DFT results

With DFT-HSE06, we obtain for a (11-20)-oriented Au2InSb surface (#187) (4.3 Å thick) (remark: doubtful) a DOS within ~0.2 eV of EF of 0.436 states/eV per atom.
With DFT-r2SCAN, we obtain for a neutral Ti vacancy in VTiO4 (#26) (24-atom supercell, referenced to the pure elements) an E_f of 9.92 eV.
Calculations on a neutral As vacancy (site 1 of 2) in Ga5NAs4 (#44) (supercell size: 30 atoms) with DFT-r2SCAN yield a mean outward relaxation of the nearest neighbours around the defect of -0.382 Å and a largest atomic shift in the host crystal of 0.974 Å.
With DFT-HSE06, we obtain for a neutral Ni vacancy in TiCo2NiSi2 (P21/m) (24-atom cell, from the pure elements) (remark: doubtful: it includes the strain energy of another functional's geometry) an E_f of 1.69 eV.
Calculations on a (10-10) film of BaCu2Al (about 7 Å thick (on the ordered crystal's own axes)) with DFT-r2SCAN yield a DOS within ~0.2 eV of EF of 0.487 states/eV per atom.
With DFT (LDA), we obtain for Co3Cu5 (R-3m) a DOS within ~0.4 eV of EF of 0.904 states/eV per atom, a spin polarisation near the Fermi level of -53.80 % and a maximum local spin moment of 1.396 μB.
Calculations on a (010)-oriented In3BiSe6 surface (#11) (8.3 Å thick) with DFT (LDA) yield an ionization potential (IP) of 5.82 eV.
Calculations on a Ni-on-Li substitution in layered NbLiO2 (1/8 substitution) with DFT-HSE06 yield a theoretical highest occupied to lowest unoccupied eigenvalue gap of 1.574 eV, a total magnetization of the cell of 1 μB and a maximum local spin moment of 0.972 μB.
With DFT-HSE06, we obtain for WOF3 (Cmcm) a DOS within ~0.2 eV of EF of 0.469 states/eV per atom.
With DFT-HSE06, we obtain for the (11-20) surface of KInSbH (R3m) (6.8 Å film) a CBM depth below vacuum of 3.10 eV.
Calculations on a Bi-on-In substitution (site 1 of 6) in Sn3Au5In6Ag (#1) (1/12 substitution) with PET-OMat-S (machine-learned potential) yield a substitutional energy of 0.43 eV.
Calculations on a Se-on-Cl substitution (site 2 of 2) in ordered CsCl0.75Br0.25 (#65) (1/12 substitution) with WC yield a total magnetization of the cell of 1 μB and a maximum local spin moment of 0.923 μB.
Calculations on a Cs-on-Ba substitution (10-fold site) in Ba4OBr6 (#186) (1/16 substitution) with DD-r2SCANH (remark: doubtful) yield a theoretical largest spacing between adjacent energy levels near the Fermi level of 3.940 eV.
Calculations on TlKCl4 (#88) with TM yield a theoretical energy gap of 2.49 eV.
Calculations on a slab cut parallel to the (100) plane of Al3Ag4 (roughly 11 Å in thickness, a {211} face of the cubic parent, outermost silver substituted with copper) with N12 yield a DOS within ~0.2 eV of EF of 0.350 states/eV per atom.
Calculations on a Nb-on-Si substitution in HfCo2Si2 (#139) (1/10 substitution) with DFT-HSE06 yield a substitutional energy of 4.20 eV.
With r2SCAN+rVV10+SOC, we obtain for ordered ZnSi0.5Ge0.5P2 (#82) a theoretical largest spacing between adjacent energy levels near the Fermi level of 1.359 eV and a theoretical highest occupied to lowest unoccupied eigenvalue gap of 1.359 eV.
With DFT-r2SCAN, we obtain for Al7MgBa2 (#115) a cell parameter a of 4.593 Å and a unit cell dimension c of 11.55 Å.
Calculations on SnTi2HfS8 (#12) with DFT-PBEsol yield a DOS within ~0.4 eV of EF of 0.210 states/eV per atom.
Calculations on a (110)-oriented Ni4Pt5Co surface (#123) (3.8 Å thick) with EAM (force field) yield a specific surface energy of 2.59 J/m2.
With DFT-r2SCAN, we obtain for a neutral Mo-on-Ni antisite (site 1 of 2) in D022 Ni3Mo (Mo-rich environment, 36 atoms per supercell) an E_f of 0.79 eV.
With DFT-PBEsol, we obtain for a neutral Zn-on-Sb antisite (8-fold site) in ZnSrSb2 (#139) (40-atom supercell, referenced to the pure elements) an E_f of 0.75 eV.
Calculations on ordered Mg0.125Hg0.125Zn0.75S0.5Se0.5 (#42) with DFT-PBEsol (remark: doubtful) yield a one-third of the trace of the high-frequency dielectric tensor of 6.918 and a directionally averaged long-wavelength refractive index of 2.630.
Calculations on the (100) surface of Pt3Ni (I4/mmm) (7.7 Å film) with PET-OMat-S (machine-learned potential) yield a specific surface energy of 2.02 J/m2.